First-principles data

Ba2Mg(BO3)2 in R-3m by AFQMC on cohesion (against r2SCAN) → ΔE_coh (AFQMC − DFT) -0.07 eV/atom
(101)-oriented CaAl2O4 surface in P2_1/m by DFT-r2SCAN → surface energy σ 1.22 J m⁻²
Li6MoN4 in P4_2/nmc by r2SCAN+rVV10 → incompressibility 91 GPa
(0001)-oriented KZnSb surface in P-6m2 by DFT-r2SCAN (remark: may be polar) → surface energy σ 0.70 J m⁻²
ZnIn2SnO6 in R3 by HSE06, with r2SCAN's spin-orbit correction → calculated absorber band gap in the cell 3.02 eV
pyrochlore Ca2Ir2O7 by DFT-r2SCAN → net magnetization 0.08 μ_B/atom
NaScCl4 in Pbcn by DFT-HSE06 → calculated direct band gap 5.39 eV
LaRh2P2 in P4/nmm by DFT-r2SCAN → atomic volume 17.0 Å³/atom
CsBaF3 in R3c by DFT-HSE06 → calculated direct band gap 7.71 eV, calculated SOC-corrected band gap 7.57 eV
(105)-oriented EuIr2Si2 surface in I4/mmm by DFT-r2SCAN → surface energy σ 1.65 J m⁻²
SrCo4As12 in Im-3 by revTPSS → ΔE_f -0.40 eV/atom
CsPOS2 in Pnna by r2SCAN+rVV10 → net magnetization 0.00 μ_B/atom
(310)-oriented PdSbO4 surface in I4_1md by r2SCAN+rVV10 → surface energy σ 1.32 J m⁻²
Sr5Si2Bi in I4/mcm by DFT-r2SCAN → atomic volume 34.0 Å³/atom
NdRuSi3 in I4mm by r2SCAN+rVV10 → atomic volume 17.5 Å³/atom
LiMnVO4 in Cmcm by r2SCAN+U → calculated density 3.71 g cm⁻³, ΔE vs. competing phases -5 meV atom⁻¹